Pd6AuAl (C2/m), (31-2) surface
functional: RPBE
RPBE molecular adsorption energy of H2O: -0.14 eV